Computed values

Crystal	System	Theory	Remark	Ta 4f7/2 core-level binding energy relative to EF (calibrated against one experimental peak) [eV]	Binding energy offset of the tantalum 4f7/2 photoemission peak from the substrate's own peak [eV]
uncovered (110) face of tantalum	surface Ta atom (bonded to H and 10 Ta; level with the adsorbate-free surface's top heavy atom; one of 4 alike) beside reacted SiH4 (split into SiH (on Ta) and 3 × H (on Ta)), surface concentration Γ = 0.81 nm⁻²	RPBE ΔSCF on r²SCAN+rVV10 geometries	its lab check passed, but had no case like this; other products may be lower	21.86	0.30